[r2SCAN+rVV10] bare monoclinic ZrO2(-111), ligand transfer O* + Htfac → O-H* + tfac* (tfac = trifluoroacetylacetonate), which hands tfac to a top Zr atom (originally bonded to 6 O), 1.33 nm² cell: ZPE correction to E_ads before reaction = 0.01 eV, ΔE_ZPE for the reaction, from isolated reactants to product = -0.01 eV
[r2SCAN+rVV10] clean GaN(11-20), reaction Zn(C2H5)2(g) → ZnC2H5* + C2H5* (dissociative adsorption; ZnC2H5 goes to the N atom and C2H5 to the Ga atom) at two bonded surface atoms (bare Ga and bare N), 1.14 nm² cell: change in zero-point energy upon adsorption, before any reaction = 0.01 eV, ZPE contribution to the product energy relative to the separated reactants = 0.03 eV
[r2SCAN+rVV10] amorphous Si2N2O with 1.7 NH2, 3.4 OH and 3.4 NH per nm², etch step (*NH)(*O)SiF2 + HCl(g) → (*O)SiClF2···*NH2 (HCl adding across the Si-N back bond; once the site has reacted with 1 HF), at the Si that starts bonded to F at 1.58, F at 1.60, O at 1.62 and N at 1.68 Å, 1.18 nm² cell (remark: a proton is already shared or passed in the adsorbed state; one patch of a glass that a learned potential made; one site of one small amorphous model; the surface is metastable, as it has a lower form): ΔE_ZPE of adsorption into the pre-reaction state = 0.13 eV
[r2SCAN+rVV10] surface-fluorinated β-Ga2O3(010), 11.6 F nm⁻², ligand transfer F* + Htfac → tfac* + HF (tfac = trifluoroacetylacetonate), which hands tfac to a top Ga atom (originally bonded to 3 F and 2 O), surface unit cell of 1.37 nm² (remark: the surface is metastable, as it has a lower form): ZPE correction to E_ads before reaction = 0.02 eV, reaction ZPE change, ΔZPE_rxn (separated products minus separated reactants) = -0.10 eV
[r2SCAN+rVV10] Si(100)-(2×1):F with one F per dimer atom, etch step (*Si)2(*SiF)SnF + HF(g) → (*Si)2SnF2 + *SiHF (HF breaking the Sn-Si dimer bond; Sn in place of the reacting Si atom), 1.18 nm² supercell: ΔE_ZPE of adsorption into the pre-reaction state = 0.08 eV
[r2SCAN+rVV10] uncovered GaAs(110) surface, reaction ZnEt2 → ZnEt* + Et* (dissociative adsorption), surface cell area 1.35 nm²: ZPE(adsorbed state before reaction) − ZPE(separated reactants) = 0.00 eV, change in zero-point energy from the separated reactants to the product = 0.01 eV
[r2SCAN+rVV10] clean (101) facet of anatase TiO2, reaction Ti(OiPr)4 → Ti(OiPr)3* + OiPr* (dissociative adsorption), surface cell area 1.16 nm²: ZPE(adsorbed state before reaction) − ZPE(separated reactants) = 0.00 eV, change in zero-point energy from the separated reactants to the product = -0.01 eV
[r2SCAN+rVV10] InGaZnO4 (amorphous, OH coverage 6.9 nm⁻²), reaction OH* + H2S → SH* + H2O (surface group's replacement), 1.16 nm² surface cell (remark: one patch of a glass that a learned potential made): change in zero-point energy upon adsorption, before any reaction = 0.08 eV
[r2SCAN+rVV10] hydroxylated m-HfO2(001) with 7.6 bridging OH per nm², reaction O-H* + SiH2(NEt2)2 → O-SiH2(NEt2)* + HNEt2 (first ligand exchange), 1.06 nm² surface cell: change in zero-point energy upon adsorption, before any reaction = 0.04 eV, ΔZPVE from isolated reactants to isolated products = 0.02 eV
[r2SCAN+rVV10] uncovered (110) surface of SnO2 in the rutile structure, ligand transfer O* + PF5 → O-PF4* + F*, which hands F to a top Sn atom (originally bonded to 5 O), surface unit cell of 1.29 nm² (remark: sensitive to the slab's thickness): ZPE correction to E_ads before reaction = 0.04 eV, ΔE_ZPE for the reaction, from isolated reactants to product = 0.03 eV